{"formula": "CsMgZnBO3Br2", "sg": "R3", "xc": "PBEsol", "shear modulus (Hill average) [GPa]": 11.98, "Young's modulus (Hill average) [GPa]": 32.17, "elastic constant C11 [GPa]": 79.26, "elastic constant C12 [GPa]": 32.87, "elastic constant C13 [GPa]": 20.81}
{"formula": "HgZn3Cu4La2", "sg": "No. 21", "xc": "PBEsol", "density of states within about 0.4 eV of the Fermi level [states/eV per atom]": 0.627, "shear modulus (Hill average) [GPa]": 16.01, "Young's modulus (Hill average) [GPa]": 45.23, "highest zone-centre vibration of the computed cell [cm⁻¹]": 219.4, "energy of mixing from LaCu2Zn2 and LaCu2Hg2 in the I4/mmm structure [meV/atom]": 3.354, "Poisson's ratio (Hill average)": 0.412}
{"formula": "Al2CaSb2", "sg": "No. 166", "xc": "r²SCAN", "volume [Å³/atom]": 29}
{"formula": "V2HfSrO8", "sg": "No. 12", "case": "under uniaxial strain of +1.5% in the [001] direction, other dimensions fixed", "xc": "PBEsol", "lowest optical phonon at the zone centre (negative if imaginary) [cm⁻¹]": 39.99, "mean electronic relative permittivity": 3.845, "long-wavelength refractive index (mean over directions)": 1.961}
{"formula": "PtMo3Nb3Ta", "sg": "No. 47", "xc": "PBEsol", "bulk modulus [GPa]": 240}
{"formula": "TiRu2PtAl2", "sg": "Cmmm", "xc": "r²SCAN", "lowest optical phonon at the zone centre (negative if imaginary) [cm⁻¹]": 115.8}
{"formula": "Ni2Pt7", "sg": "No. 162", "case": "biaxially strained by +1.6% in the (11-20) plane", "xc": "PBEsol", "net moment [μB/atom]": 0.4}
{"formula": "In2Pd", "sg": "No. 140", "case": "biaxially strained by +1.6% in the (100) plane", "xc": "HSE06", "density of states within about 0.2 eV of the Fermi level [states/eV per atom]": 0.318}
{"formula": "Pt5W", "sg": "No. 189", "case": "under 4.5 GPa pressure", "xc": "HSE06", "density of states within about 0.2 eV of the Fermi level [states/eV per atom]": 0.787}
{"formula": "Sn3Ge2Pb7", "sg": "No. 8", "xc": "PET-OMat-S (machine-learned potential)", "energy of formation [eV/atom]": 0.2}
{"formula": "AgAuPdLa", "sg": "No. 160", "xc": "r²SCAN+SOC", "energy of formation [eV/atom]": -0.6}
{"formula": "Sc3As2S", "sg": "No. 164", "case": "biaxially strained by +3.6% in the (0001) plane", "xc": "HSE06", "density of states within about 0.2 eV of the Fermi level [states/eV per atom]": 0.269, "energy relative to the unstrained cell [meV/atom]": 27.23, "mean in-plane stress, positive in tension [GPa]": 5.890}